r2SCAN+rVV10 run on five-coordinate site of GaF3(01-12), reaction Ga* + 3 F* + 3 H(Me2amd)(g) → Ga vacancy + Ga(Me2amd)3(g) + 3 HF(g) (Me2amd = N,N'-dimethylacetamidinate) at a top Ga atom (originally bonded to 5 F), 2.01 nm² cell (remark: this method missed its lab check on which materials etch) finished: overall reaction energy per atom removed = 4.83 eV
r2SCAN+rVV10 run on five-coordinate site of FeF3(01-12), reaction Fe* + 3 F* + 3 SiCl4(g) → Fe vacancy + FeCl3(g) + 3 SiFCl3(g) at a top Fe atom (originally bonded to 5 F), 1.33 nm² cell (remark: this method missed its lab check on which materials etch) finished: overall reaction energy per atom removed = 2.28 eV
RPBE//r2SCAN+rVV10 run on LaCl3(s) (P63/m), etch reaction LaCl3(s) + 3 CH3SH(g) → La(SCH3)3(g) + 3 HCl(g) (remark: only r2SCAN+rVV10 has a lab check's verdict) finished: overall reaction energy per atom removed = 4.18 eV
ωB97M-V//r2SCAN+rVV10 run on m-ZrO2(-111) fluorinated to 18.0 F per nm², reaction Zr* + 4 F* + 4 HCl(g) → Zr vacancy + ZrCl4(g) + 4 HF(g) at a top Zr atom (originally bonded to 6 F; already out on the surface, 6.4 Å from its lattice site), in a rebuilt form of the surface, 1.33 nm² cell (remark: r2SCAN+rVV10 missed its lab check on which materials etch; the surface has many rebuilt forms, and lower ones may exist; the surface is metastable, as it has a lower form) finished: overall reaction energy per atom removed = 3.41 eV